Calculated properties

Compound & Space group & System & Functional & Result \\
\hline
HfTi2VO8 & C222 & +1.6% biaxial strain in the (100) plane, other dimensions held & PET-OMat-S (machine-learned potential) & E_strain 7.165 meV/atom; avg. in-plane stress (+ = tension) 5.649 GPa \\
ordered Cd0.2Zn0.8S0.4Se0.6 & R3m & - & Stillinger-Weber (force field) & Voigt–Reuss–Hill shear modulus 33.74 GPa; E_VRH 87.33 GPa; elastic stiffness coefficient c11 114.2 GPa; elastic stiffness coefficient c12 46.59 GPa; elastic stiffness coefficient c13 46.50 GPa; elastic stiffness coefficient c33 129.5 GPa \\